compound & space group & system & method & result \\
\hline
trigonal MgRhGa & No. 157 & neutral vacant Ga site (VGa), 27 atoms per supercell & r2SCAN+rVV10 & density of states within about 0.4 eV of the Fermi energy 0.390 states/eV per atom \\
tetragonal ordered Zr$_{0.5}$Ti$_{1.5}$Mn & No. 123 & Fe substituting for Mn (FeMn), site fraction 1/8 & GGA-PBEsol & density of states within about 0.4 eV of the Fermi energy 1.116 states/eV per atom \\
tetragonal Hf$_2$Ti$_4$In$_2$C(101) surface & No. 139 & 19.6 Å thick layer & PET-OMAD-S (machine-learned potential) & surface formation energy 1.6 J/m^2 \\
monoclinic ordered Mg$_{0.5}$Zn$_{0.5}$Se$_{0.75}$Te$_{0.25}$(010) surface & No. 8 & 6.3 Å thick layer & GGA-PBEsol & VBM depth below vacuum 5.7 eV \\